Simulation summary

mBEEF run on Ni₂Fe₃ (space group P3̄m1), lattice fixed to that of Al₃Ni₂ finished: density of states within about 0.2 eV of the Fermi level = 0.692 states/eV per atom, spin polarisation near the Fermi level = -62.02 %, largest spin moment on one atom = 3.155 μB; vs observed: unstrained Fe0.6Ni0.4 (alloy, Fm-3m): ordered moment = 2.44 μB (polycrystal, for Fe, 298 K, disordered, neutron scattering)
DFT (PBEsol) run on Pt₅Gd₂Si₂ (space group P4/mmm) finished: density of states within about 0.2 eV of the Fermi level = 0.417 states/eV per atom, spin polarisation near the Fermi level = -8.40 %, shear modulus (Hill average) = 58.21 GPa, Young's modulus (Hill average) = 156.7 GPa, elastic constant C11 = 225.2 GPa, elastic constant C12 = 116.1 GPa